First-principles data

With DFT (r2SCAN), we obtain for zinc blende AlN with As on 8.33% of the anion sites (stress-free, Al48N44As4 cell) (remark: not checked against measurements) an a-axis lattice constant of 4.469 Å.